Simulation summary

| crystal | system | theory | remark | ²⁹Si isotropic hyperfine coupling constant [MHz] | b(²⁹Si) (A∥ = a + 2b) [MHz] |
|---|---|---|---|---|---|
| silicon (Si) | $\mathrm{Pt_{Si}}$-$\mathrm{O_{i}}$, charge -1, spin 1/2, about Cs symmetry, nucleus: Si with 4 Si at 2.36 to 2.37 Å, 5.92 Å from the atom with the most spin, mean of 2 alike | HSE06 | sensitive to the k-mesh; rough, as it's sensitive to the k-mesh; the isotropic part lacks core polarization | -34.0 | -4.11 |